LDA run on Ga₄NP₃ (space group Cm), V_P× defect (site 4 of 6), supercell of 32 atoms finished: theoretical largest energy gap near the Fermi level = 0.269 eV, theoretical ε(lowest unoccupied) − ε(highest occupied) = 0.000 eV